Within Slack's formula on r2SCAN's elastic constants, ZnBeTe2 (I-42d) is found to have a κ_L (Slack, 300 K) of 6.0 W/(m·K).